Computed values

Ba₂YNbO₆ (BYNO) (P4/mmm, tetragonal), P4/mmm site ordering, fraction of unlike pairs = 33% by revPBE → energy per atom referenced to the Fm3̄m atomic arrangement 110.9 meV/atom